AlTiN2 (P3m1, #156)
functional: PET-OMat-S (machine-learned potential)
B0: 191 GPa

CuAu-ordered InCuSe2
functional: PBEsol
B0: 64 GPa
expt.: InCuSe2 (chalcopyrite, I-42d): bulk modulus 48 GPa

InAlPSb (Cm, #8)
functional: PBE
B0: 54 GPa

La2Br5Cl (Pm, #6)
functional: PBEsol
B0: 32 GPa

ZrHfC (Pmn2_1, #31)
functional: PET-OMat-S (machine-learned potential)
B0: 164 GPa

In6P4SbAs (Cm, #8)
functional: GFN1-xTB (tight binding)
B0: 62 GPa

Fe3Ta (Fm-3m, #225)
functional: PBE
B0: 213 GPa

Ta2YLaO8 (P2, #3)
functional: SevenNet-l3i5 (machine-learned potential)
B0: 123 GPa

Sb4Se3Te3 (P-1, #2)
functional: PET-OMAD-S (machine-learned potential)
B0: 32 GPa

Hg3CdSe4 (P-43m, #215)
functional: PET-OMAD-S+D3(BJ) (machine-learned potential)
B0: 56 GPa

Zr4Co4BiSb3 (P-43m)
functional: PET-OMat-S (machine-learned potential)
B0: 117 GPa

NiIrGe2 (Pmn2_1, #31)
functional: SevenNet-l3i5 (machine-learned potential)
B0: 152 GPa

Al2GaInP4 (R3m, #160)
functional: GFN1-xTB (tight binding)
B0: 70 GPa

CsRbK2Nb4O12 (I4/mmm)
functional: MACE-MPA-0 (machine-learned potential)
B0: 159 GPa

Ga3ScZn2O8 (R-3m, #166)
functional: r2SCAN+D3(BJ)
B0: 190 GPa

AuTaZr2 (Ama2, #40)
functional: PET-MAD-S 1.6 (machine-learned potential)
B0: 131 GPa

Ta4HfC5 (C2/m, #12)
functional: PET-OMAD-S (machine-learned potential)
B0: 291 GPa

SnPtS2Se2 (P2/m)
functional: MACE-MPA-0+D3(BJ) (machine-learned potential)
B0: 54 GPa

Si3Ge2C3 (Fmm2, #42)
functional: GFN1-xTB (tight binding)
B0: 143 GPa

CoNi3H4 (Pm-3m)
functional: PET-OMat-S (machine-learned potential)
B0: 211 GPa

SnSiO4 (Pc, #7)
functional: PBEsol
B0: 13 GPa

SnSiGe2 (Cm, #8)
functional: GFN1-xTB (tight binding)
B0: 73 GPa

Pt2NiCoHf2Si4 (Cm, #8)
functional: PET-OMat-S (machine-learned potential)
B0: 181 GPa

GaInAlScO6 (R3, #146)
functional: SevenNet-l3i5 (machine-learned potential)
B0: 184 GPa

Rh3Ag (Pm-3m, #221)
functional: PBEsol
B0: 236 GPa

Ta2ScLuO8 (Cm, #8)
functional: SevenNet-0 (machine-learned potential)
B0: 151 GPa

InScGa2O6 (R3, #146)
functional: MACE-MPA-0+D3(BJ) (machine-learned potential)
B0: 184 GPa

InSc2YN4 (I-4m2, #119)
functional: PET-OMat-S (machine-learned potential)
B0: 167 GPa

L12 Pt3Ag
functional: r2SCAN
B0: 224 GPa

IrCu3 (Pm-3m, #221)
functional: PET-OMat-S (machine-learned potential)
B0: 181 GPa

Ti5ZrO6 (P-6, #174)
functional: MACE-MPA-0 (machine-learned potential)
B0: 179 GPa

GeCN2O (Cc, #9)
functional: SevenNet-l3i5 (machine-learned potential)
B0: 107 GPa